DFT results

Within PBEsol ΔSCF on r2SCAN+rVV10 geometries, a surface Ir atom (bonded to 9 Ir, and to C of the adsorbate; 0.2 Å above the adsorbate-free surface's top heavy atom; one of 2 alike) beside reacted Cr(CO)6 (split into C4CrO4 (on Ir) and 2 × CO (on Ir)) on bare Ir(111) (coverage 0.98 per nm²) (remark: its lab check passed, but had no case like this; other products may be lower) is found to have a BE(Ir 4f7/2) relative to the Fermi edge with single-line experimental calibration of 61.03 eV and an Ir 4f7/2 core-level shift with respect to the substrate line of 0.23 eV.